DFT results

Crystal; Symmetry; System; Theory; Share of the ballistic conductance (layer 12 from the top, Si) [%]
NiSi; Pnma; free-standing 0.84 nm thick (001) film, 12 atomic layers, both faces Si-terminated and cut 0.59 Å above the next Ni layer, with 5.9 N atoms/nm² adsorbed in an ordered layer on the top face, 300 K, current along [010], by projection on atomic spheres; r2SCAN meta-GGA; 4.4
CoSi2; Fm-3m; free-standing 1.23 nm thick (111) film, 12 atomic layers, both faces Si-terminated and cut 0.77 Å above the next Co layer, with 8.2 F atoms/nm² adsorbed in an ordered layer on the top face, 300 K, current along [10-1], by projection on atomic spheres; r2SCAN meta-GGA; 4.6